Computed values

compound, symmetry, case, functional, remark, result, experimental value
Dy13Tl2, "C2/m, #12", (510) slab, the study of adsorption in HSE06+D4 (starting from r2SCAN's structures), -, adsorption energy of hydrogen from HSE06 with the D4 dispersion correction -1.32 eV, -
LiBiBr4, "P2/c, #13", -, hybrid DFT (HSE06), -, calculated VBM–CBM gap 3.55 eV, -
Sr5Ta4O15, P-3m1, -, DFT (r2SCAN), -, formation energy from the elements -3.31 eV/atom, -
wurtzite-stannite Ag2HgSnSe4, -, (010) slab, DFT-PBEsol, -, E_vac − E_VBM 5.08 eV, -
CuGa3As2Te2, "P-4m2, #115", (001) slab, "HSE06, as a correction to r2SCAN+rVV10", -, HSE06-calculated ionization energy (IE) 4.78 eV; depth of the HSE06 conduction band edge below the vacuum level at the most stable surface 3.70 eV, -
anatase TiO2, I41/amd, -, DFT (r2SCAN), -, total magnetic moment per atom 0.00 μB/atom, -
KLaCr2O8, "P21/c, #14", -, hybrid DFT (HSE06), -, calculated direct gap Eg^dir 4.26 eV; density 3.71 g/cm³; energy relative to competing phases -40 meV per atom, -
Gd2B4O9, "P-1, #2", (101) slab, DFT (r2SCAN), -, surface energy per unit area 0.92 J/m², -
Fe6CoAl, "R-3m, #166", (13-41) slab, DFT (r2SCAN), -, surface energy per unit area 2.53 J/m², -
TbNi2Zn9, I41/amd, -, DFT (r2SCAN), 4f levels left out, calculated VBM–CBM gap 0.00 eV, -
Hf(CN2)2, Pbcn, -, r2SCAN+rVV10, -, bulk modulus K 48 GPa, -
BaMn2Sn2, I4/mmm, -, DFT (r2SCAN), -, minimum site-exchange energy of two unlike atoms 1.97 eV, -
Mg4ZnSe5, P3m1, -, DFT (r2SCAN), -, ε_elec from r2SCAN 4.63, -
BaSn3S4, "Cm, #8", -, DD-r2SCANH with spin-orbit coupling, -, "DD-r²SCANH direct–fundamental gap difference Eg,dir − Eg 0.03 eV", -
Ag4P2S7, "C2/c, #15", -, r2SCAN+rVV10, -, total magnetic moment per atom 0.00 μB/atom, -
Y3Pt2Ga9, "Immm, #71", -, DFT (r2SCAN), -, total magnetic moment per atom 0.00 μB/atom, -
OsSbSe, "P21/c, #14", -, a search for surface states (r2SCAN), may differ on a face or cut of like energy, calculated intrusion of empty surface bands into the bulk gap 0.60 eV; calculated extent of occupied surface states into the band gap 0.30 eV; calculated total in-gap energy width of surface states 0.90 eV, -
Ti3SnO7, "P21/m, #11", -, DFT (r2SCAN), -, volume per atom 12.0 A^3/atom, -
V2AlC MAX phase, "P63/mmc, #194", -, hybrid DFT (HSE06), -, calculated VBM–CBM gap 0.00 eV, "band gap = 0 eV (MAX phase, a metal, no gap)"
Ba2PdGe3, "Fmmm, #69", (111) slab, DFT (r2SCAN), -, surface energy per unit area 0.61 J/m², -
Ba8Sr8Ca7SnMo8O48, F-43m, -, hybrid DFT (HSE06), -, calculated VBM–CBM gap 0.00 eV, -
Li2NiGa, "F-43m, #216", -, DFT (r2SCAN), -, density 4.77 g/cm³; energy relative to competing phases 16 meV per atom; atomisation energy per atom 2.92 eV/atom; N(EF) 0.43 per eV per atom, -
La2SiO5, P21/c, element: O, "r2SCAN, with a core hole", -, mean O 1s BE (with core hole) 528.14 eV; span of 1s XPS binding energies over all oxygen sites 1.49 eV, -
Na2Gd2Sb2Se9, "C2/m, #12", -, r2SCAN+rVV10, -, volume per atom 25.9 A^3/atom, -